DFT results

r2SCAN ΔSCF on r2SCAN+rVV10 geometries run on clean TiN(100) surface, C atom (bonded to 2 H and 2 C; one of 2 alike) of intact adsorbed (benzene)(1,3-cyclohexadiene)ruthenium, surface coverage 0.86 nm⁻² (remark: not checked against measurements; partly dissociated, with a bond stretched by over 18%) finished: initial-state part of the C 1s shift (relative to C bonded to 2 H and 2 C in gaseous Ru(C6H6)(chd), after adding the adsorbate-free surface's work function) = 0.18 eV